Computed values

r²SCAN+rVV10 predicts that tetrakis(dimethylamido)molybdenum adsorbed on a full inhibitor layer of aniline (bound by aniline → C6H6N* + ½ H2; 4.5 per nm²), less one molecule per cell, on bare TiN(100) (1.78 nm² cell) (remark: not checked against measurements) has an energy of molecular adsorption, with negative values meaning bound of -0.77 eV. optB88-vdW//r²SCAN+rVV10 predicts that the reaction O-H* + MoCl5 → O-MoCl4* + HCl at a full inhibitor layer of pyrrole (bound by pyrrole + OH* → C4H4N* + H2O; 2.7 per nm²) on amorphous Al2O3 with 7.2 OH per 100 Å² of surface (A = 1.11 nm² per cell) (remark: not checked against measurements; from a constrained structure, not a true saddle; one patch of a glass that a learned potential made; the slab has a lower form; the true top may be higher) has an E_TS − E(separated reactants) of -1.17 eV, a ΔE‡ (from the adsorbed state) of 0.37 eV and a TS energy on the inhibited surface relative to that on the uninhibited surface, each at its best site of 0.06 eV. r2SCAN meta-GGA predicts that an O atom (bonded to 2 Ga and 1 Zn; 3.10 Å from the defect) at interstitial H (charge +1; as a hydroxyl; nearest metals Ga at 2.3 Å, Zn at 2.4 Å, Zn at 2.5 Å, Ga at 2.6 Å and Zn at 3.2 Å) in a-InGaZnO4 (cooling rate 3 K/ps) (remark: not checked against measurements; a learned potential made the glass; without the cell's charged background, about 0.2 eV higher per unit of positive charge; with the core hole its sign may differ) has a ΔE_B(O 1s, initial state) with respect to the pristine-film O average of 0.66 eV and an O 1s binding energy shift in the initial-state approximation, relative to the same atom without the defect of 0.17 eV. PW6B95-D3(BJ)//ωB97X-D3(BJ) predicts that the gas-phase oxygen transfer Ir(acac)(CO) + N2O → IrO(acac)(CO) + N2 (acac: acetylacetonate) (remark: the same calculation in ωB97M-V missed its lab check on activation energies; strong spin-orbit coupling is left out) has an enthalpic barrier at 298 K from infinitely separated reactants along the singlet reaction path of 19.3 kJ mol⁻¹.